With vdW-DF3-opt2, we obtain for monoclinic Pb₄SnSTe₄ (Cm) a calculated E_g^dir of 0.427 eV.

Calculations on a Pd substitutional on Ag (Pd_Ag) (next to 4 Ag and 8 Al) in tetragonal Ag₃Al₅ (P4̄m2) (1/12 substitution) with r²SCAN yield an energy of substitution of -1.54 eV.

With HSE03+SOC, we obtain for Sc3Ir2Cu (P4/mmm) a density of states within about 0.2 eV of the Fermi energy of 0.382 states/eV per atom.

Calculations on the (100) monoclinic K₂Sn₃Te₅ surface (C2/m) (13.6 Å thick) with MS0 yield an ionization potential of 3.84 eV.

With r²SCAN, we obtain for an ultrathin sheet of Sn₃CuO₄ (remark: doubtful) a workfunction of 4.74 eV.

Calculations on orthorhombic GeSSe (Pccm) with PET-MAD-S 1.6+D3(BJ) (machine-learned potential) (remark: doubtful: it relaxed to a cell whose proportions differ from the given one's by over 8%) yield a mean atomic volume of 28.0 Å³/atom.

With r²SCAN, we obtain for the (010) surface of LaCO (C2/m) (5.9 Å film) an ionization potential of 4.46 eV.

With vdW-DF3-opt2, we obtain for rhombohedral K₃Ag₃Sb₂ (R3̄m) a C44 of 12.38 GPa, a Poisson's ratio (Hill) of 0.284, an isotropic aggregate V_P of 2.853 km/s, a v_t (polycrystal) of 1.566 km/s and a Θ_D (elastic) of 167.1 K.

Calculations on the (110) surface of Co4Ga3Al (P4/mmm) (8.0 Å film) with PBEsol yield a surface formation energy of 1.90 J m-2.

With HSE06, we obtain for a (001) film of Hf2Pd2Au (about 10 Å thick (on the ordered crystal's own axes), with Ag for the outermost Au) a calculated bandgap energy of 0.00 eV.

With PBEsol, we obtain for tetragonal BaCuSn₃ (I4mm) a mean atomic volume of 26.0 Å³/atom.

Calculations on hexagonal Ta₂Ti (P6₃/mmc) with WC yield a density of states within about 0.4 eV of the Fermi energy of 1.212 states/eV per atom.

Calculations on the (101̄0) rhombohedral Y₂PtTe surface (R3̄m) (10.6 Å thick) with r²SCAN yield a density of states within about 0.2 eV of the Fermi energy of 0.531 states/eV per atom.

Calculations on a F substitutional on O (F_O) (site 2 of 2) in a sheet of molybdenum dioxydichloride (MoO₂Cl₂) (1/8 substitution) with HSE06 yield a lattice parameter along the a axis of 3.881 Å, a b-axis length of 8.053 Å, a z_max − z_min of the atomic positions of 4.463 Å, a d_avg (doped site to nearest atom) of 2.066 Å and a ΔA_atom/A_atom of 0.904 %.

With r²SCAN, we obtain for Ag3GeS4 (Pmn21) a mean atomic volume of 22.3 Å³/atom.

With r²SCAN, we obtain for a Ga substitutional on Ge (Ga_Ge) (3-fold site) in monoclinic Co₂Hf₃Ge₄ (C2/m) (1/16 substitution) (remark: doubtful: the cells may be in different spin or electronic states, so their differences needn't come from the stated change) a density of states within about 0.4 eV of the Fermi energy of 0.378 states/eV per atom and a total spin moment per cell of 6.777 Bohr magnetons.

Calculations on chalcopyrite magnesium germanium diphosphide with M06-SX yield a calculated widest DOS gap near the Fermi level E_F of 2.110 eV and a calculated E_gap (HOMO-LUMO) of 2.110 eV. Measurements on MgGeP2 (sphalerite, F-43m) find a band gap of 2.0 eV.

With r²SCAN, we obtain for a neutral Au vacancy (V_Au) (next to 3 In and 6 Sc) in hexagonal ScAuIn (P6̄2m) (27-atom simulation cell) a mean outward NN displacement Δr around the defect of -0.061 Å and a largest host-atom relaxation distance of 0.170 Å.

Calculations on monoclinic InAlP₂ (Cm) with r²SCAN yield an ε_s of 10.9.

With TPSS, we obtain for triclinic Cs₂AlGaC₄O₁₂ (P1̄) (remark: doubtful: it includes the strain energy of another functional's geometry) an enthalpy of mixing ΔH_mix from the R3̄ end members CsAlC₂O₆ and CsGaC₂O₆ of 0.790 meV atom⁻¹.

With PBEsol, we obtain for the (112̄0) rhombohedral Sc₂AsS surface (R3̄m) (3.7 Å thick) a workfunction of 3.46 eV.

Calculations on the (112̄0) hexagonal ZnMoN₂ surface (P6₃mc) (4.3 Å thick) with SG4 (remark: doubtful: it includes the strain energy of another functional's geometry) yield a surface formation energy of 2.17 J m-2.

With optPBE-vdW, we obtain for Bi substituting for Te (next to 3 Ag and 1 Te) in Ag2Te2S (P-1) (1 in 12) a density of states within about 0.4 eV of the Fermi energy of 0.388 states/eV per atom.

With HSE06, we obtain for a Sc substitutional on Ti (Sc_Ti) in NiAs-type titanium(II) selenide (P6₃/mmc) (1/18 substitution) a density of states within about 0.4 eV of the Fermi energy of 0.460 states/eV per atom.

Calculations on the (010) orthorhombic FePt₃Ni₄ surface (Immm) (5.6 Å thick) with PBEsol yield a surface formation energy of 2.50 J m-2.

With HSE06, we obtain for Ti2Ru3Ga (P-3m1) a calculated bandgap energy of 0.00 eV.

Calculations on rhombohedral TiCoPtGa (R3m) with MGGAC yield a highest spin moment of any atom of 1.721 Bohr magnetons.

With r2SCAN+rVV10, we obtain for a Mn substitutional on Ta (Mn_Ta) in Ta₂GaC MAX phase (P6₃/mmc) (1/16 substitution) a density of states within about 0.4 eV of the Fermi energy of 0.330 states/eV per atom, a degree of spin polarisation around E_F of 2.05 %, a total spin moment per cell of 3.59 Bohr magnetons and a highest spin moment of any atom of 3.379 Bohr magnetons.

With HISS+SOC, we obtain for the (110) cubic CsKSiH₆ surface (F4̄3m) (11.4 Å thick) a calculated E_g^dir of 3.635 eV.

With HSE06, we obtain for tetragonal RuCu₄Ni₄ (I4/mmm) a mean atomic volume of 12.0 Å³/atom.

With r2SCAN+SOC, we obtain for the (110) tetragonal Ir₅Pt surface (P4/mmm) (7.7 Å thick) a workfunction of 5.62 eV.

With LDA, we obtain for a neutral interstitial F atom (Fᵢ) in orthorhombic TaW₂SnS₈ (Imm2) (24-atom simulation cell) (remark: doubtful: the cells may differ in a second way, such as a distortion that only some of them made, so their differences needn't come from the stated change) a density of states within about 0.4 eV of the Fermi energy of 0.128 states/eV per atom.